First-principles data

| Formula | Space group | Theory | Result |
|---|---|---|---|
| tetragonal Ca2RhPd | P4/mmm | r2SCAN meta-GGA | real relative permittivity (n² − k²) at 633 nm -9.5; ε″(633 nm) 11 |
| monoclinic Li2YPuTe4 | P2/m | r2SCAN+rVV10 | density of states effective mass for electrons 12 m_0; effective DOS Nc (T = 300 K) 1e+21 cm^-3; energy separation to the next conduction band of the same spin 0.02 eV; hole mass 0.58 m_0; hole DOS effective mass 0.83 m_0; effective density of states for holes at T = 300 K 1.9e+19 cm^-3 |